pyrite-type NiF₂ (temperature: 300, mass of: F, mass: 58.7) was studied in Boltzmann equation in r²SCAN, with F's mass set to 58.7, where its average phonon linewidth-to-frequency ratio at room temperature from the r2SCAN Boltzmann transport equation with the mass of one element modified equals 1.13 %, its off-diagonal share of the phonon thermal conductivity at room temperature from r2SCAN Boltzmann transport with one atomic species assigned a different mass equals 4.71 %, its 4-phonon to total scattering rate ratio τ_4ph⁻¹/τ_tot⁻¹ for heat-carrying modes with one element's mass rescaled (phonon BTE, r2SCAN, 300 K) equals 8.5 % and its mean free path above which phonons carry half of the heat at room temperature (Boltzmann transport equation, r²SCAN, altered mass for one element) equals 12.2 nm.

A (103)-oriented surface of Hf₄Zr₂Mo₂ON [I4/mmm] was studied in DFT (r2SCAN), where its surface energy equals 2.63 J/m2.